crystal  case  method  remark  relative energy ΔE of the reactant complex (free gas + empty glass = 0) [eV]
amorphous-phase ZrO₂  reaction Zr-O + NH3 → Zr-NH2 + H-O of one molecule with one Zr-O bond, for one representative 2.05 Å Zr–O bond, attacked Zr coordinated by 7 O, leaving O by 3 Zr, at 98° and 140° to the breaking bond  PBE0-D3(BJ) on r2SCAN+rVV10 geometries  not checked against measurements; a learned potential made the glass; other bonds change too; the search is unsure in glasses with a metal; includes a lasting rearrangement of the glass  0.91
amorphous GeS2  reaction Ge-S + H2O → Ge-OH + H-S of one molecule with one Ge-S bond, at one 2.26 Å bond picked as typical, with the attacked Ge bonded to 4 S, and the leaving S to 2 Ge at an angle of 82° to the bond  rev-vdW-DF2 on r2SCAN+rVV10 geometries  not checked against measurements; a learned potential made the glass  -0.01
a-SiC:H (42 at.% H, Si₄₀C₄₄H₆₀)  reaction Si-C + NH3 → Si-NH2 + H-C of one molecule with one Si-C bond, at a representative 1.91 Å Si–C bond, with the attacked Si coordinated by 4 C, and the leaving C by 1 H and 3 Si at 107°, 111° and 115° to that bond  PBE0-D3(BJ) on r2SCAN+rVV10 geometries  not checked against measurements; the glass is a bond-switching model  1.84
amorphous Si₄₂C₁₀O₆₄ cell representing H-free SiOC with 9 at.% C  reaction Si-C + H2 → Si-H + H-C of one molecule with one Si-C bond, at a 1.89 Å scissile bond chosen as representative, where the attacked silicon has 2 O and 2 C ligands and the leaving carbon binds 4 Si, its other bonds at 84°, 103° and 112° to this one  rev-vdW-DF2 on r2SCAN+rVV10 geometries  not checked against measurements; the glass is a bond-switching model  0.29
amorphous-phase LaAlO₃  reaction La-O + NH3 → La-NH2 + H-O of one molecule with one La-O bond, single representative site, r(La–O) = 2.33 Å, 7 O on the attacked La, 1 Al + 2 La on the leaving O, angles to the bond 98°/131°  PBE0-D3(BJ) on r2SCAN+rVV10 geometries  not checked against measurements; a learned potential made the glass; other bonds change too; the search is unsure in glasses with a metal  1.42
BPSG with an atomic ratio B:P:Si = 3:2:14 (modeled as Si₂₈B₆P₄O₇₅)  reaction Si-O + NH3 → Si-NH2 + H-O of one molecule with one Si-O bond, site selected as typical, Si–O distance 1.61 Å, first shell of 4 O for the attacked Si and 2 Si for the leaving O, Si–O–Si = 150°  rev-vdW-DF2 on r2SCAN+rVV10 geometries  not checked against measurements; the glass is a bond-switching model; other bonds change too  -0.28
organosilicate glass (SiCOH) with CH2 as a quarter of its bridges (modelled as Si32C16O48H32)  reaction Si-C + NH3 → Si-NH2 + H-C of one molecule with one Si-C bond, at one 1.85 Å bond picked as typical, with the attacked Si bonded to 2 O and 2 C, and the leaving C to 2 H and 2 Si at angles of 110°, 110° and 111° to the bond  PBE0-D3(BJ) on r2SCAN+rVV10 geometries  not checked against measurements; the glass is a bond-switching model  -0.50
Si₂₇C₁₈O₄₅H₅₄ model of organosilicate glass (SiCOH) with a methyl-to-silicon ratio of 2:3  reaction Si-CH3 + NH3 → Si-NH2 + CH4 of one molecule with one Si-CH3 bond, one representative site, d(Si–C) = 1.84 Å, attacked Si bound to 3 O + 1 C, leaving C to 3 H + 1 Si, ∠Si–C–X = 109°, 110°, 113°  rev-vdW-DF2 on r2SCAN+rVV10 geometries  not checked against measurements; the glass is a bond-switching model  -0.20
amorphous-phase Al₂SiO₅  reaction Al-O + H2O → Al-OH + H-O of one molecule with one Al-O bond, for one representative 1.81 Å Al–O bond, attacked Al coordinated by 4 O, leaving O by 3 Al, at 110° and 115° to the breaking bond  rev-vdW-DF2 on r2SCAN+rVV10 geometries  not checked against measurements; a learned potential made the glass; other bonds change too; the search is unsure in glasses with a metal  -0.20
hydrogenated amorphous silicon carbonitride (SiCN:H) with 39% H (modelled as Si36N22C28H54)  reaction Si-CH3 + HCl → Si-Cl + CH4 of one molecule with one Si-CH3 bond, at one 1.86 Å bond picked as typical, with the attacked Si bonded to 2 N and 2 C, and the leaving C to 3 H and 1 Si at angles of 110°, 110° and 113° to the bond  PBE0-D3(BJ) on r2SCAN+rVV10 geometries  not checked against measurements; the glass is a bond-switching model  -0.24
low-density amorphous form of SiO₂  reaction Si-O + HF → Si-F + H-O of one molecule with one Si-O bond, attack on Si bonded to 4 O, cleaving one 1.63 Å bond to O that bridges 2 Si at 160°, site chosen for low product energy  PBE0-D3(BJ) on r2SCAN+rVV10 geometries  not checked against measurements; the glass is a bond-switching model  -0.38
Si-rich a-SiN:H with 13 at.% H (Si₅₂N₅₆H₁₆ model)  reaction Si-H + H2O → Si-OH + H2 of one molecule with one Si-H bond, at one 1.49 Å bond picked as typical, with the attacked Si bonded to 1 H, 1 N and 2 Si, and the leaving H to 1 Si  rev-vdW-DF2 on r2SCAN+rVV10 geometries  not checked against measurements; the glass is a bond-switching model  -0.68
amorphous-phase AlN  reaction Al-N + NH3 → Al-NH2 + H-N of one molecule with one Al-N bond, at one representative 1.9 Å Al–N bond, attacked Al coordinated by 4 N, leaving N by 4 Al at 112°, 116° and 121° to that bond  rev-vdW-DF2 on r2SCAN+rVV10 geometries  not checked against measurements; a learned potential made the glass; other bonds change too; the search is unsure in glasses with a metal  4.04
amorphous-phase SrTiO₃  reaction Ti-O + H2O → Ti-OH + H-O of one molecule with one Ti-O bond, one typical scissile bond of 1.87 Å, first coordination shell of the attacked Ti: 4 O, of the leaving O: 2 Ti, 2 Sr at 89°, 91° and 136° from the bond  PBE0-D3(BJ) on r2SCAN+rVV10 geometries  not checked against measurements; a learned potential made the glass; other bonds change too; the search is unsure in glasses with a metal  0.09
amorphous SiBCN with 8% H (modelled as Si28B24N54C8H10)  reaction Si-N + H2O → Si-OH + H-N of one molecule with one Si-N bond, at one 1.84 Å bond picked for a low transition state, with the attacked Si bonded to 4 N, and the leaving N to 3 Si at angles of 108° and 129° to the bond  r2SCAN on r2SCAN+rVV10 geometries  not checked against measurements; the glass is a bond-switching model; this glass's gap and easiest reactions may be those of defects  -0.71
non-crystalline SiOCN with 11 atom % H (represented by Si₄₀O₄₀N₁₈C₁₀H₁₄)  reaction Si-N + NH3 → Si-NH2 + H-N of one molecule with one Si-N bond, N bound to 3 Si is displaced from Si with 1 O and 3 N ligands, at a single representative 1.77 Å bond forming Si–N–Si angles of 119° and 122°  rev-vdW-DF2 on r2SCAN+rVV10 geometries  not checked against measurements; the glass is a bond-switching model  -0.45